Computed values

Q: What does PBE0-D3(BJ) on r²SCAN+rVV10 geometries give for the reaction Nb-O + CH3OH → Nb-OCH3 + H-O of one molecule with one Nb-O bond in amorphous Nb2O5 (at one 2.15 Å bond picked as typical, with the attacked Nb bonded to 6 O, and the leaving O to 3 Nb at angles of 118° and 131° to the bond) (remark: a learned potential made the glass)?
A: The theoretical Eg (Γ point, unreacted cell without the molecule) is 4.87 eV and the theoretical zone-centre energy gap of the cell before the neighbouring molecule reacts is 4.90 eV.

Task: estimate the PBE0-D3(BJ) on r²SCAN+rVV10 geometries result for the reaction Ge-S + HBr → Ge-Br + H-S of one molecule with one Ge-S bond in amorphous GeS2 (at one 2.22 Å bond picked as typical, with the attacked Ge bonded to 4 S, and the leaving S to 2 Ge at an angle of 106° to the bond) (remark: a learned potential made the glass; the highest of 2 saddles).
Answer: theoretical HOMO–LUMO gap of the transition-state cell at Γ 3.01 eV

Task: estimate the PBE0-D3(BJ) on r²SCAN+rVV10 geometries result for the reaction As-Se + H2 → As-H + H-Se of one molecule with one As-Se bond in As₂Se₃ (amorphous) (at one 2.46 Å bond picked as typical, with the attacked As bonded to 3 Se, and the leaving Se to 1 Se and 1 As at an angle of 108° to the bond) (remark: a learned potential made the glass).
Answer: theoretical Eg (Γ point, unreacted cell without the molecule) 2.72 eV, theoretical zone-centre energy gap of the cell before the neighbouring molecule reacts 2.70 eV, theoretical HOMO–LUMO gap of the transition-state cell at Γ 2.36 eV and theoretical Γ-point electronic gap of the cell in the reaction's final state 2.69 eV

Task: estimate the PBE0-D3(BJ) on r²SCAN+rVV10 geometries result for the reaction Ga-O + NH3 → Ga-NH2 + H-O of one molecule with one Ga-O bond in InGaZnO₄ (amorphous) (for one 1.91 Å Ga–O bond chosen for a low-energy transition state, attacked Ga bonded to 5 O, leaving O bonded to 2 Ga and 1 In at 104° and 105° to that bond) (remark: a learned potential made the glass).
Answer: theoretical Eg (Γ point, unreacted cell without the molecule) 3.34 eV, theoretical zone-centre energy gap of the cell before the neighbouring molecule reacts 3.42 eV, theoretical HOMO–LUMO gap of the transition-state cell at Γ 3.19 eV and theoretical Γ-point electronic gap of the cell in the reaction's final state 3.26 eV

Task: estimate the PBE0-D3(BJ) on r²SCAN+rVV10 geometries result for the reaction Si-O + CH3OH → Si-OCH3 + H-O of one molecule with one Si-O bond in Si₂N₂O (amorphous) (representative scissile bond of 1.64 Å, attacked Si center bearing 1 O and 3 N, departing O 2-fold coordinated by Si with a bond angle of 114°) (remark: a learned potential made the glass; the attacked bond doesn't fully break; a higher saddle may lie on the way).
Answer: theoretical HOMO–LUMO gap of the transition-state cell at Γ 5.06 eV

Q: What does r²SCAN+rVV10 give for the reaction Si-C + HBr → Si-Br + H-C of one molecule with one Si-C bond in amorphous Si₄₀C₄₄H₆₀ (SiC:H, [H] = 42 at.%) (at one 1.9 Å bond chosen for a low-lying TS, where the attacked Si has 4 C neighbors and the leaving C has 4 Si, at 84°, 104° and 136° to the bond) (remark: the glass is a bond-switching model; the molecule is no longer intact at the start)?
A: The theoretical zone-centre energy gap of the cell before the neighbouring molecule reacts is 3.09 eV.

Q: What does PBE0-D3(BJ) on r²SCAN+rVV10 geometries give for the reaction Ti-O + HCl → Ti-Cl + H-O of one molecule with one Ti-O bond in SrTiO₃ (amorphous) (for one 1.79 Å Ti–O bond chosen for a low-energy transition state, attacked Ti bonded to 5 O, leaving O bonded to 2 Ti and 1 Sr at 106° and 157° to that bond) (remark: a learned potential made the glass; the molecule falls apart with no barrier; the attacked bond doesn't fully break)?
A: The theoretical Γ-point electronic gap of the cell in the reaction's final state is 5.51 eV.

Q: What does PBE0-D3(BJ) on r²SCAN+rVV10 geometries give for the reaction Ge-Se + CH3OH → Ge-OCH3 + H-Se of one molecule with one Ge-Se bond in GeSe (amorphous) (at one 2.41 Å bond picked for a low transition state and for a low product, with the attacked Ge bonded to 1 Se and 3 Ge, and the leaving Se to 2 Ge at an angle of 113° to the bond) (remark: a learned potential made the glass)?
A: The theoretical Eg (Γ point, unreacted cell without the molecule) is 1.99 eV and the theoretical zone-centre energy gap of the cell before the neighbouring molecule reacts is 2.02 eV.

Q: What does r²SCAN+rVV10 give for the reaction Si-C + HBr → Si-Br + H-C of one molecule with one Si-C bond in non-crystalline SiOCN with 11 atom % H (represented by Si₄₀O₄₀N₁₈C₁₀H₁₄) (one typical scissile bond of 1.88 Å, first coordination shell of the attacked Si: 2 O, 1 N, 1 C, of the leaving C: 2 H, 2 Si at 106°, 106° and 129° from the bond) (remark: the glass is a bond-switching model)?
A: The theoretical Eg (Γ point, unreacted cell without the molecule) is 4.34 eV, the theoretical zone-centre energy gap of the cell before the neighbouring molecule reacts is 4.35 eV, the theoretical HOMO–LUMO gap of the transition-state cell at Γ is 3.71 eV and the theoretical Γ-point electronic gap of the cell in the reaction's final state is 3.97 eV.

Task: estimate the PBE0-D3(BJ) on r²SCAN+rVV10 geometries result for the reaction P-O + H2S → P-SH + H-O of one molecule with one P-O bond in phosphosilicate glass with one P to eight Si (modelled as Si32P4O74) (at one 1.59 Å bond picked for a low transition state and for a low product, with the attacked P bonded to 4 O, and the leaving O to 1 P and 1 Si at an angle of 136° to the bond) (remark: the glass is a bond-switching model; the highest of 2 saddles; a higher saddle may lie on the way).
Answer: theoretical HOMO–LUMO gap of the transition-state cell at Γ 6.55 eV

Task: estimate the PBE0-D3(BJ) on r²SCAN+rVV10 geometries result for the reaction La-O + H2S → La-SH + H-O of one molecule with one La-O bond in La₂Si₂O₇ (amorphous) (for one 2.43 Å La–O linkage taken as typical, its attacked La having 6 bonds to O and its outgoing O having 1 to Si and 2 to La, at 116° and 136° to the linkage) (remark: a learned potential made the glass; the attacked bond doesn't fully break; a higher saddle may lie on the way).
Answer: theoretical HOMO–LUMO gap of the transition-state cell at Γ 5.78 eV

Q: What does PBE0-D3(BJ) on r²SCAN+rVV10 geometries give for the reaction Ta-O + CH3OH → Ta-OCH3 + H-O of one molecule with one Ta-O bond in Ta₂O₅ (amorphous) (for one 1.9 Å Ta–O bond chosen for its low-energy transition state, attacked Ta coordinated by 6 O, leaving O by 2 Ta, Ta–O–Ta angle 130°) (remark: a learned potential made the glass)?
A: The theoretical Eg (Γ point, unreacted cell without the molecule) is 5.48 eV and the theoretical zone-centre energy gap of the cell before the neighbouring molecule reacts is 5.49 eV.

Q: What does PBE0-D3(BJ) on r²SCAN+rVV10 geometries give for the reaction Si-O + HBr → Si-Br + H-O of one molecule with one Si-O bond in amorphous Si₄₀O₇₀ cell representing SiOₓ at x = 1.75 (attack on Si bonded to 4 O, cleaving one typical 1.63 Å bond to O that bridges 2 Si at 137°) (remark: the glass is a bond-switching model)?
A: The theoretical Eg (Γ point, unreacted cell without the molecule) is 6.54 eV, the theoretical zone-centre energy gap of the cell before the neighbouring molecule reacts is 6.55 eV, the theoretical HOMO–LUMO gap of the transition-state cell at Γ is 6.19 eV and the theoretical Γ-point electronic gap of the cell in the reaction's final state is 6.51 eV.

Q: What does r²SCAN+rVV10 give for the reaction B-N + HBr → B-Br + H-N of one molecule with one B-N bond in non-crystalline SiBCN with 8 atom % H (represented by Si₂₈B₂₄N₅₄C₈H₁₀) (one typical site, d(B–N) = 1.43 Å, attacked B bound to 2 N + 1 C, leaving N to 2 B + 1 Si, ∠(attacked–leaving–neighbor) = 107°, 120°) (remark: the glass is a bond-switching model; this glass's gap and easiest reactions may be those of defects; the attacked bond doesn't fully break)?
A: The theoretical Γ-point electronic gap of the cell in the reaction's final state is 2.31 eV.

Task: estimate the PBE0-D3(BJ) on r²SCAN+rVV10 geometries result for the reaction Si-O + CH3OH → Si-OCH3 + H-O of one molecule with one Si-O bond in amorphous SiO2 with one OH group to six Si (modelled as Si36O75H6) (at one 1.62 Å bond picked as typical, with the attacked Si bonded to 4 O, and the leaving O to 2 Si at an angle of 128° to the bond) (remark: the glass is a bond-switching model; the highest of 2 saddles; a higher saddle may lie on the way).
Answer: theoretical HOMO–LUMO gap of the transition-state cell at Γ 7.16 eV

Task: estimate the r²SCAN+rVV10 result for the reaction Ge-Se + HBr → Ge-Br + H-Se of one molecule with one Ge-Se bond in GeSe₂ (amorphous) (attack on Ge bonded to 3 Se, cleaving one typical 2.65 Å bond to Se that links 3 Ge, at 97° and 105° to that bond) (remark: a learned potential made the glass).
Answer: theoretical Eg (Γ point, unreacted cell without the molecule) 1.04 eV and theoretical zone-centre energy gap of the cell before the neighbouring molecule reacts 1.07 eV

Q: What does PBE0-D3(BJ) on r²SCAN+rVV10 geometries give for the reaction Si-O + CH3OH → Si-OCH3 + H-O of one molecule with one Si-O bond in OSG (SiCOH) with one methyl group per three Si atoms (modeled as Si₃₀C₁₀O₅₅H₃₀) (attack on Si bonded to 4 O, cleaving one typical 1.6 Å bond to O that bridges 2 Si at 147°) (remark: the glass is a bond-switching model)?
A: The theoretical Eg (Γ point, unreacted cell without the molecule) is 8.00 eV, the theoretical zone-centre energy gap of the cell before the neighbouring molecule reacts is 7.15 eV and the theoretical Γ-point electronic gap of the cell in the reaction's final state is 7.68 eV.

Q: What does PBE0-D3(BJ) on r²SCAN+rVV10 geometries give for the reaction Zn-O + NH3 → Zn-NH2 + H-O of one molecule with one Zn-O bond in ZnSnO₃ (amorphous) (for cleavage of one typical Zn–O bond of length 1.91 Å, Zn center bound to 4 O, departing O bound to 2 Zn and 1 Sn, angles at O of 103° and 117° to the bond) (remark: a learned potential made the glass)?
A: The theoretical Eg (Γ point, unreacted cell without the molecule) is 3.13 eV, the theoretical zone-centre energy gap of the cell before the neighbouring molecule reacts is 3.06 eV, the theoretical HOMO–LUMO gap of the transition-state cell at Γ is 3.07 eV and the theoretical Γ-point electronic gap of the cell in the reaction's final state is 3.11 eV.

Q: What does PBE0-D3(BJ) on r²SCAN+rVV10 geometries give for the reaction Si-O + H2 → Si-H + H-O of one molecule with one Si-O bond in a-SiO₂ after densification (one site picked for a low-lying product, d(Si–O) = 1.65 Å, ∠Si–O–Si = 124°, attacked Si bound to 4 O, leaving O to 2 Si) (remark: the glass is a bond-switching model)?
A: The theoretical Eg (Γ point, unreacted cell without the molecule) is 8.19 eV, the theoretical zone-centre energy gap of the cell before the neighbouring molecule reacts is 8.24 eV, the theoretical HOMO–LUMO gap of the transition-state cell at Γ is 7.73 eV and the theoretical Γ-point electronic gap of the cell in the reaction's final state is 7.91 eV.

Q: What does PBE0-D3(BJ) on r²SCAN+rVV10 geometries give for the reaction C-C + HBr → C-Br + H-C of one molecule with one C-C bond in a-C:H (36 at.% H, C₉₆H₅₄) (cleaving one typical 1.58 Å bond, attacked C center with 2 H and 2 C ligands, leaving C with 1 H and 3 C, angles to the bond at the leaving atom 101°, 106° and 113°) (remark: the glass is a bond-switching model; the highest of 2 saddles)?
A: The theoretical HOMO–LUMO gap of the transition-state cell at Γ is 2.76 eV.

Q: What does PBE0-D3(BJ) on r²SCAN+rVV10 geometries give for the reaction Ca-O + NH3 → Ca-NH2 + H-O of one molecule with one Ca-O bond in amorphous CaMgSi2O6 (at one 2.36 Å bond picked as typical, with the attacked Ca bonded to 6 O, and the leaving O to 1 Si, 1 Mg and 1 Ca at angles of 104° and 129° to the bond) (remark: a learned potential made the glass)?
A: The theoretical Eg (Γ point, unreacted cell without the molecule) is 6.39 eV and the theoretical zone-centre energy gap of the cell before the neighbouring molecule reacts is 6.44 eV.

Q: What does PBE0-D3(BJ) on r²SCAN+rVV10 geometries give for the reaction Ta-N + HBr → Ta-Br + H-N of one molecule with one Ta-N bond in Ta₃N₅ (amorphous) (attack at the Ta of one TaN6 unit, on a typical 2.12 Å bond whose leaving N is shared by 4 Ta at 88°, 99° and 171° to it) (remark: a learned potential made the glass; leaves out any barrier to the bond's final parting)?
A: The theoretical HOMO–LUMO gap of the transition-state cell at Γ is 2.95 eV.

Q: What does PBE0-D3(BJ) on r²SCAN+rVV10 geometries give for the reaction In-O + HBr → In-Br + H-O of one molecule with one In-O bond in amorphous In2O3 (at one 2.23 Å bond picked as typical, with the attacked In bonded to 6 O, and the leaving O to 4 In at angles of 101°, 103° and 114° to the bond) (remark: a learned potential made the glass; the molecule falls apart with no barrier; the attacked bond doesn't fully break; the gap nearly closes, so one determinant may be unreliable)?
A: The theoretical Γ-point electronic gap of the cell in the reaction's final state is 2.06 eV.

Task: estimate the PBE0-D3(BJ) on r²SCAN+rVV10 geometries result for the reaction Ga-O + HCl → Ga-Cl + H-O of one molecule with one Ga-O bond in Ga₂O₃ (amorphous) (breaking one 1.84 Å bond, chosen for its low saddle-point energy, between an attacked Ga with 4 O ligands and a leaving O linking 3 Ga at 94° and 118° to the bond) (remark: a learned potential made the glass; the molecule splits at another bond first; the attacked bond doesn't fully break).
Answer: theoretical Γ-point electronic gap of the cell in the reaction's final state 4.55 eV